crystal  symmetry  case  functional  remark  result
La2BiSb  P4/mmm  -  PET-OMat-S (machine-learned potential)  -  formation energy from the elements -1.15 eV per atom
Ag₅Pt intermetallic  Cmmm, orthorhombic  -  r2SCAN+rVV10  -  formation energy from the elements -0.02 eV per atom
silver copper antimonide (AgCuSb)  F4̄3m, cubic  -4.5% (001) biaxial strain  GGA-PBEsol  without LO-TO splitting  top zone-centre optical mode 204 cm^-1
TaZr₃Si₄Te₄  I4mm, tetragonal  -  r2SCAN+rVV10  doubtful  energy of mixing ΔE_mix (reference states: TaSiTe and ZrSiTe, both in space group P4/nmm) 8.107 meV atom⁻¹
Co₄Ir₂Ni₃ intermetallic  C2/m, monoclinic  -  HSE  doubtful: the cell isn't fully relaxed  calculated energy gap 0.00 eV
Fr₂AsOF₅  I4mm, tetragonal  -  GGA-PBEsol  -  εs 6.1
PdCo₈ intermetallic  I4/mmm, tetragonal  +1% (001) biaxial strain  GGA-PBEsol  -  average DOS within approximately ±0.2 eV of the Fermi level 1.052 states/eV per atom; spin polarisation near the Fermi level -71.19 %; largest atomic spin magnetic moment 1.737 μ_B; E_strained − E_unstrained 1.955 meV atom⁻¹; average in-plane stress (tensile positive) 2.696 GPa
CuYS2  Pnma  -  PET-MAD-S 1.6 (machine-learned potential)  -  orientation-averaged phonon thermal conductivity at room temperature 2.171 W/mK; isotopically pure lattice thermal conductivity κ_pure at room temperature, averaged over x, y and z 2.176 W/mK
Hg₄ZnSSeTe₃  Cm, monoclinic  -  r²SCAN  -  average nearest-neighbor distance at the 4-coordinate Hg site 2.770 angstrom
MgAlIn₂ intermetallic  I4̄m2, tetragonal  +3% (001) biaxial strain  MACE-MPA-0 (machine-learned potential)  -  volume 23.5 Å³/atom
titanium niobium molybdenum nitride (Ti₄NbMo₃N₄)  I4mm, tetragonal  -  r²SCAN  -  formation energy from the elements -1.18 eV per atom
Hg₄MgSSe₄  R3m, rhombohedral  -  GGA-PBEsol  -  formation energy from the elements -0.40 eV per atom
Cu₃Au₃Ti₂ZrHf₃  Cmm2, orthorhombic  -  r²SCAN  -  mass density 12.04 g/cm³; average nearest-neighbor distance 2.738 angstrom; unit cell dimension a 4.714 angstrom; lattice constant b 14.15 angstrom; unit cell dimension c 6.217 angstrom; average distance between Ti and its 14 nearest neighbours 3.041 angstrom
AlGa₃P₂Sb₂  Cmm2, orthorhombic  +4.5% uniaxial strain parallel to [001]  HSE  without LO-TO splitting  top zone-centre optical mode 382 cm^-1
Pb3CdTe3S  Pmmm  -  MN12-SX  -  calculated energy gap 0.42 eV
MoTaS₃Se  P3m1, trigonal  -  rVV10  -  average DOS within approximately ±0.2 eV of the Fermi level 0.446 states/eV per atom